{"formula": "Rb2K2CdP2", "sg": "R-3m", "case": "(11-20) surface, 11.6 Å film", "xc": "HSE06", "ionization energy [eV]": 2.9}
{"formula": "Cs₂KI₃(112̄0) surface", "sg": "P3̄m1", "case": "10.5 Å thick layer", "xc": "r2SCAN+D3(BJ)+SOC", "E_vac − E_CBM [eV]": 1.3}
{"formula": "LiTaIrAl", "sg": "F-43m", "case": "neutral Ir vacancy, 32-atom cell", "xc": "DD-r2SCANH", "remark": "doubtful", "theoretical energy of the lowest unoccupied state relative to the highest occupied state [eV]": 0.000}
{"formula": "Y₂Nb₂C₃(0 0 1) surface", "sg": "C2/m", "case": "10.9 Å thick layer", "xc": "HISS+SOC", "theoretical energy band gap [eV]": 0.0}